Computed values

wurtzite boron phosphide, neutral vacant boron site, 48-site supercell / PBEsol / average displacement of first-nearest-neighbor atoms away from the defect site -0.048 angstrom / maximum change in position of a host atom 0.069 angstrom
Mg2Cd2SeTe3 (Pmmm), neutral Se vacancy, 32-atom cell / r²SCAN / average displacement of first-nearest-neighbor atoms away from the defect site 0.272 angstrom / maximum change in position of a host atom 0.327 angstrom
rhombohedral ScAl3O6 (R3), neutral vacant aluminum site (site 1 of 3), 40-site supercell / PBEsol / average displacement of first-nearest-neighbor atoms away from the defect site 0.196 angstrom / maximum change in position of a host atom 0.257 angstrom
orthorhombic zirconium disilicide (Cmcm), neutral vacant zirconium site, 54-site supercell / r²SCAN / average displacement of first-nearest-neighbor atoms away from the defect site -0.122 angstrom / maximum change in position of a host atom 0.189 angstrom
orthorhombic ordered Zr0.5Ti0.5GeSi (F222), neutral antisite germanium on the titanium sublattice, 36-site supercell / PBE / average displacement of first-nearest-neighbor atoms away from the defect site 0.134 angstrom / maximum change in position of a host atom 0.176 angstrom
TiNbRu4Al2 (R-3m), neutral Nb-on-Al antisite, 32-atom cell / PBEsol / average displacement of first-nearest-neighbor atoms away from the defect site -0.011 angstrom / maximum change in position of a host atom 0.059 angstrom
tetragonal ordered Zr0.5Ti0.5O2 (I-4m2), neutral antisite zirconium on the titanium sublattice, biaxial ε∥ = -1% on (001), 30 atoms/cell / PBEsol / average displacement of first-nearest-neighbor atoms away from the defect site 0.098 angstrom / maximum change in position of a host atom 0.130 angstrom
orthorhombic NbMo (Cmmm), neutral vacant molybdenum site, biaxial ε∥ = -1.5% on (100), 32 atoms/cell / PBEsol / average displacement of first-nearest-neighbor atoms away from the defect site -0.031 angstrom / maximum change in position of a host atom 0.070 angstrom
trigonal Ca3Ag3P2As (P3), neutral vacant phosphorus site (next to 6 Ag and 3 Ca), 27-site supercell / PBEsol / average displacement of first-nearest-neighbor atoms away from the defect site -0.054 angstrom / maximum change in position of a host atom 0.111 angstrom
monoclinic Bi3SbTe6 (Cm), neutral antisite bismuth on the tellurium sublattice (site 4 of 6), 30-site supercell / PBE+D3(BJ) / average displacement of first-nearest-neighbor atoms away from the defect site -0.065 angstrom / maximum change in position of a host atom 0.072 angstrom
cubic TaCoW2 (F-43m), neutral vacant tantalum site, 32-site supercell / r²SCAN (remark: not the ground state) / average displacement of first-nearest-neighbor atoms away from the defect site -0.022 angstrom / maximum change in position of a host atom 0.063 angstrom
rhombohedral ScIn2GaO6 (R3), neutral antisite gallium on the indium sublattice (site 2 of 2), 40-site supercell / PBE / average displacement of first-nearest-neighbor atoms away from the defect site -0.117 angstrom / maximum change in position of a host atom 0.155 angstrom